crystal  space group  system  method  calculated energy of the lowest unoccupied state relative to the highest occupied state [eV]
In$_{6}$N$_{5}$As  Cm, monoclinic  neutral As$_{N}$ (site 2 of 3), 36-atom cell  HSE06  0.028
Sn$_{2}$Ge$_{2}$SSe$_{7}$  Pm, monoclinic  B$_{Ge}$ (next to 2 S and 4 Se), 1 in 4  HSE06+D3(BJ)  0.000